{"formula": "SiH4 adsorbed on Si-terminated NiSi2(111) precovered with 7.8 CO per nm²", "case": "1.15 nm² cell", "xc": "rev-vdW-DF2", "remark": "the surface itself rearranges; the layer rearranges into a lower form than its reference; an adsorbed state may be short-lived; the layer has a lower arrangement that the search missed; the layer is metastable", "d_max(Si-H) within the adsorbate [angstrom]": 1.50}
{"formula": "Si3H8 adsorbed on silicon-terminated CoSi2(111) with a precoverage of 4.0 cyclopentadienyl per nm²", "case": "in-plane cell area 1.49 nm²", "xc": "rev-vdW-DF2", "remark": "the layer has a lower arrangement that the search missed", "d_max(Si-H) within the adsorbate [angstrom]": 1.50, "r_max(Si–Si), adsorbate-internal bonds [angstrom]": 2.36}
{"formula": "Si2H6 on the Si-terminated tetragonal MoSi2(112) surface at an initial I coverage of 5.6 atoms/nm²", "case": "in-plane cell area 1.24 nm²", "xc": "rev-vdW-DF2", "remark": "the surface itself rearranges; the search may have missed a lower arrangement of the layer", "d_max(Si-H) within the adsorbate [angstrom]": 1.50, "adsorbate Si–Si bond length [angstrom]": 2.35}